N12 predicts that copper scandium gallium selenide (Cu2ScGaSe4) (I-42m) has a volume of 23 Å³/atom. r2SCAN gives ordered Mg0.75Zn0.25O (Cmmm) a longest distance from Mg to its first shell of neighbours of 2.109 Å. PBEsol+DMFT predicts that VHf2S2Se4 (C2) has a calculated band gap of 0.0 eV. optB86b-vdW predicts that Ti4CuAl3 (P4/mmm) has a density of states within about 0.2 eV of the Fermi level of 0.819 states/eV per atom. r2SCAN+D3(BJ) predicts that ZrV2S5Te (P3m1) has a formation energy of -1.1 eV/atom. rev-vdW-DF2 predicts that ordered Ba0.5Ca0.5IrN (P-4m2) (remark: doubtful: it includes the strain energy of another functional's geometry) has a formation energy of -0.7 eV/atom. r2SCAN predicts that magnesium beryllium sulfide (Mg2BeS3) (Cc) (+3% shear strain between [010] and [001]) has an energy relative to the unstrained cell of 2.035 meV/atom and a shear stress of 1.109 GPa. mTASK gives BaSrCa2O2Te2 (P3m1) (+1.2% biaxial strain in the (0001) plane) a calculated band gap of 4.6 eV. r2SCAN gives scandium zinc tin oxide (Sc2ZnSnO6) (R3) a volume of 12 Å³/atom. SOGGA gives Cs2CdCl2Br2 (I4/mmm) a lowest optical phonon at the zone centre (negative if imaginary) of 38.30 cm⁻¹, a mean electronic relative permittivity of 3.217, a long-wavelength refractive index (mean over directions) of 1.794 and a birefringence (extraordinary less ordinary index) of -0.006. LDA predicts that GaAl5N5Sb (P3m1) has a volume of 13 Å³/atom. PBEsol+D3(BJ) predicts that barium calcium cadmium sulfide (BaCaCdS3) (Cmcm) (remark: doubtful: it includes the strain energy of another functional's geometry) has a formation energy of -1.7 eV/atom.